PBE0-D3(BJ)/SMD//B3LYP-D4 with no outer waters gives the aqueous conversion of [Zn(C3H5NO2S)(H2O)2] (distorted trigonal bipyramidal, singlet, ligand bound by 1 amine N, 1 carboxyl O and 1 thiol S) to [Zn(C3H5NO2S)(H2O)4] (octahedral, singlet, ligand bound by 1 amine N and 1 thiol S) (balanced by liquid water; ligand, in any protonation state: L-cysteinate) (remark: not checked against measurements) a standard Gibbs energy change at 25 °C of 15.0 kJ/mol.
DFT-PBEsol gives La substituting for Si in a stack of amorphous SiO₂ sandwiched between W(110) electrodes, with 1.8 nm⁻² of excess O (3.0 Å from the electrode's outermost atomic layer at interface 1, bonded to 4 O, 8.8×10¹³ cm⁻²) (remark: one site in one model; the defect moves or rebonds away from this site; includes another atom's leaving its site) a number of Bader electrons that the electrode gains from the defect of -0.37 and a Bader charge of the La atom of 2.06 e.
DFT-r2SCAN gives Hf_Al in Al₇BN₈ in Cm, monoclinic (chemically ordered alloy, 4b site, 4 N neighbors, mean bond length 1.90 Å) (remark: a lower state may be missing; the spin is unsure) a unpaired electrons (charge +1) of 0.0, a unpaired electrons (charge 0) of 1, a unpaired electrons (charge -1) of 0.0 and a local moment on the Hf atom (charge 0, in its PAW sphere) of 0.23 μB.
ωB97M-V//ωB97X-D3(BJ) gives gaseous Fe(O2CH) (name: (formato)iron) (remark: not checked against measurements; a ground state's spin is unsure) a vertical ionization energy of 7.51 eV, an adiabatic ionization energy of 7.28 eV, a vertical electron affinity of 1.03 eV and an adiabatic electron affinity of 1.16 eV.
DFT-r2SCAN gives a Ga atom (bonded to 4 O; 3.99 Å from the defect) at an O vacancy (charge 0; the missing O was bonded to 2 Ga and 1 Zn; nearest metals Zn at 1.6 Å, Ga at 1.6 Å, Ga at 2.7 Å, Zn at 3.7 Å and Ga at 3.7 Å) in a-GaZnO (Ga:Zn = 1:1) (remark: not checked against measurements; a learned potential made the glass; with the core hole its sign may differ) an initial-state Ga 1s binding-energy shift (relative to its element's mean in the defect-free film) of 0.45 eV and an initial-state Ga 1s binding-energy shift (relative to the same atom without the defect) of -0.12 eV.
r2SCAN+rVV10//rev-vdW-DF2 predicts that CH₃CCHC(CH₂)O* → CH₃CCHC(CH)O* + H* on Mo(321) (remark: not checked against measurements) has a reaction energy (each species adsorbed separately) of -0.44 eV.
PBEsol + transition-state theory with r2SCAN vibrations gives a single Hf vacancy at the mixed Hf/Si-terminated Hf₂Si(101) surface (CuAl₂ type) (bulk-truncated surface, most stable termination) (remark: the same calculation in r2SCAN missed its lab check on pure metals' adatoms; this ideal face wouldn't be stable in equilibrium; the path runs obliquely to this direction) a log10 of the defect's own diffusion coefficient in cm²/s at 300 °C (along [-1-11]) of -22.5, a log10 of the surface mass-transport diffusivity δD in cm³/s at 100 °C (along [-1-11], stoichiometric crystal) of -52.1, a log10 of the surface mass-transport diffusivity δD in cm³/s at 300 °C (along [-1-11], stoichiometric crystal) of -37.0 and a log10 of the surface mass-transport diffusivity δD in cm³/s at 400 °C (along [-1-11], stoichiometric crystal) of -32.8.
ωB97M-V//ωB97X-D3(BJ) predicts that the gas-phase dissociation allyl⁺ → CH2CHCH⁺ (rearranged) + H (parent molecule: allyl radical) (remark: not checked against measurements) has a dissociation energy at 0 K of 3.81 eV.
r2SCAN + Landauer transport predicts that the fcc Rh bicrystal boundary of Σ3 asymmetric tilt type, (775̄)∥(1̄ 1̄ 11), tilt axis [11̄0] (remark: this method missed its lab check) has a specific resistance of 0.345 fΩ m², a mean electron reflection probability (incident from the (77-5) grain) of 42.4 %, a mean electron reflection probability (incident from the (-1 -1 11) grain) of 46.1 % and a Landauer conductance per area of 1.283 ×10¹⁵ S/m².
collision-limit rate theory on PW6B95-D3(BJ)//ωB97X-D3(BJ) predicts that the gas-phase ligand exchange TaI5 + AlCl3 → TaClI4 + AlCl2I (remark: not checked against measurements; no saddle was found, and the real rate may be far lower) has a log10 of an upper bound on the rate constant in cm³ molecule⁻¹ s⁻¹ (100 °C, high-pressure limit) of -9.7, a log10 of an upper bound on the rate constant in cm³ molecule⁻¹ s⁻¹ (200 °C, high-pressure limit) of -9.7, a log10 of an upper bound on the rate constant in cm³ molecule⁻¹ s⁻¹ (300 °C, high-pressure limit) of -9.6 and a log10 of an upper bound on the rate constant in cm³ molecule⁻¹ s⁻¹ (400 °C, high-pressure limit) of -9.6.
optB88-vdW//rev-vdW-DF2 gives the reaction between adsorbed Al(CH₃CH(CH₂)CH₃)3F and adsorbed TiF₃ that yields adsorbed Al(CH₃CH(CH₂)CH₃)2F and adsorbed Ti(CH₃CH(CH₂)CH₃)F₃ on the Al-terminated (110) surface of Al₃Ti (remark: this method puts whole depositions too far uphill) a reaction energy (each species adsorbed separately) of -0.58 eV.
rev-vdW-DF2 gives the reaction WO2Cl2(g) + 5 SiH4(g) → WSi2(s) + SiCl2(g) + 2 SiO(g) + 10 H2(g) (remark: this method missed its lab check, putting depositions too far uphill) an electronic reaction energy of 1.85 eV, a reaction free energy with each gas at 1 bar (200 °C) of -2.41 eV, a reaction free energy with each gas at 1 bar (300 °C) of -3.21 eV and a reaction free energy with each gas at 1 bar (400 °C) of -4.04 eV.